[rev-vdW-DF2] CH3CCHC(CH)O on Mo(321): d_min(C–Mo), adsorbate C to surface Mo = 2.16 Å, d_min(H–Mo), adsorbate H to surface Mo = 2.05 Å, d_min(O–Mo), adsorbate O to surface Mo = 2.17 Å, r_max(C–H), adsorbate-internal bonds = 1.15 Å, maximum C-C bond length within the adsorbate = 1.53 Å, C–O bond distance in the adsorbate = 1.39 Å
[r2SCAN+rVV10] α-AlF3(01-12) at the hexacoordinated surface site, ligand transfer F* + GeCl4 → Cl* + GeFCl3, which hands Cl to a top Al atom (originally bonded to 6 F), A = 1.92 nm² per surface cell (remark: this method missed its lab check on barriers; a lower path may exist; the barrier may be largely the molecule's release from another site; the saddle may be that of another motion): intrinsic activation energy (relative to the adsorbed reactant) = 0.98 eV, ΔE_TS (relative to the separated reactants) = 0.25 eV, E_a,rev (from the adsorbed products) = 1.21 eV, overall barrier height with desorption, max(E_j − E_i) for state j after state i = 1.38 eV
[r2SCAN meta-GGA] amorphous phase of In-Ga-Zn-O with 4:2:3 cation stoichiometry, Ga atom (bonded to 4 O at 1.80 to 1.89 Å) (the higher in coupling of 2 such), quenched structure 2, no defects (remark: such values missed their lab check; a learned potential made the glass): ⁷¹Ga QCC (C_Q) = 16.8 MHz, electric-field-gradient (EFG) asymmetry η = 0.83
[ωB97M-V//ωB97X-D3(BJ)] gaseous MoCl3(NCMe), name: (acetonitrile)trichloromolybdenum: 2S+1 (ground state) = 4
[ωB97M-V/SMD//B3LYP-D4] F⁻-mediated Si–Si scission of Si(GeH3)(SiH3)(OH)-SiH3 (a cluster representing SiGe) in aqueous medium, 1 M etchant, 3 more waters treated explicitly, associative channel (remark: this method missed its lab check; in ωB97M-V/SMD it lies below a neighboring minimum, so is no barrier from that side): relative Gibbs energy of the third transition state (hydrogen transfer, 25 °C, separated reactants = 0) = 50.9 kJ mol⁻¹
[r2SCAN meta-GGA] a-InGaZnO4 at a low density of 5.53 g/cm³, O atom (bonded to 1 Ga and 2 Zn; 3.95 Å from the defect) at interstitial H (charge +1; as a hydroxyl; nearest metals Ga at 2.3 Å, Ga at 2.3 Å, Zn at 2.5 Å, In at 2.9 Å and In at 3.0 Å) (remark: such values missed their lab check; a learned potential made the glass; includes a lasting rearrangement of the glass): oxygen-17 quadrupolar coupling C_Q = 5.16 MHz, electric-field-gradient (EFG) asymmetry η = 0.55
[rev-vdW-DF2] NH on Cu(111): d_min(N–Cu), adsorbate N to surface Cu = 1.90 Å, N–H bond distance in the adsorbate = 1.02 Å
[ωB97M-V/SMD//B3LYP-D4] aqueous cleavage of the Si-N bond of SiCl(OH)2-NHSiH3 (a cluster model of nitride with leftover Cl) by HF with H3O⁺, 3 extra explicit H2O, [preassociated etchant] = 1 M, associative mechanism (remark: this method missed its lab check): electronic energy of the reactant complex relative to the isolated reactants = -38.8 kJ mol⁻¹, electronic energy of the Si–F bond-forming first transition state with respect to the separated reactants = -22.3 kJ mol⁻¹, electronic energy of the adduct intermediate relative to the separated reactants = -109.5 kJ mol⁻¹, ΔE(TS2, Si–N cleavage) relative to separated reactants = -68.4 kJ mol⁻¹, electronic energy of the post-reactive complex measured from the reactants at infinite separation = -129.1 kJ mol⁻¹
[r2SCAN+rVV10] amorphous-phase HfO2, θ(F) = 6.7 nm⁻², reaction Hf(acac)2* + F* + Sn(acac)2(g) → Hf(acac)3* + SnF(acac)(g) at a top Hf atom (originally bonded to 5 F and 1 O), A = 1.19 nm² per surface cell (remark: not checked against measurements; a state may be metastable; crowded by its periodic images; one patch of a glass that a learned potential made; the surface is metastable, as it has a lower form): ligand-uptake reaction energy = -0.30 eV
[LAK on r2SCAN geometries] amorphous oxide of In and Zn in the atomic ratio 1:1, O atom (bonded to 2 In and 2 Zn; 3.37 Å from the defect) at an O vacancy (charge 0; the missing O was bonded to 1 In and 3 Zn; nearest metals In at 1.7 Å, Zn at 1.7 Å, Zn at 1.7 Å, Zn at 2.6 Å and Zn at 3.3 Å) (remark: such values missed their lab check; a learned potential made the glass): oxygen-17 quadrupolar coupling C_Q = 2.43 MHz
[PW6B95-D3(BJ)//ωB97X-D3(BJ)] the product complex of the gas-phase protolysis Ir(CH2CHCH2)(CO)3 + CH3OH → Ir(CH3O)(CO)3 + CH3CHCH2, singlet (remark: not checked against measurements): relative enthalpy ΔH at 298 K (isolated reactants taken as zero) = -5.9 kJ mol⁻¹
[PBEsol ΔSCF on r2SCAN+rVV10 geometries] bare Ir(111), surface Ir atom (bonded to 9 Ir, and to C of the adsorbate; 0.1 Å above the adsorbate-free surface's top heavy atom; one of 2 alike) beside intact adsorbed CpH, coverage 0.98 per nm² (remark: its lab check passed, but had no case like this): Ir 4f7/2 core-level binding energy relative to E_F (calibrated against one experimental peak) = 60.49 eV, Ir 4f7/2 core-level shift with respect to the substrate line = -0.32 eV
[r2SCAN meta-GGA] C in Fd-3m, Ti on C's site, neutral: Ti off-centering distance d_off = 0.48 Å
[RPBE//rev-vdW-DF2] B2 on Ru(10-15) (remark: the same calculation in rev-vdW-DF2 missed its lab check; some starts fell apart, so it may be short-lived): formation energy relative to BH3(g) and H2(g) = -2.33 eV
[PBE0-D3(BJ)//ωB97X-D3(BJ)] gas-phase dissociation PhPO3H2 → C6H6O2P (SMILES O=[P](O)c1ccccc1) + OH, parent molecule: phenylphosphonic acid (remark: not checked against measurements): bond cleavage energy at 0 K = 4.86 eV
[RPBE//rev-vdW-DF2] reaction between adsorbed Al(CH3CH(CH2)CH3)3 and adsorbed TiI4 yielding Al(CH3CH(CH2)CH3)3I and TiI3 adsorbates on aluminum-terminated Al3Ti(110): energy barrier measured from the isolated adsorbed reactants = 0.08 eV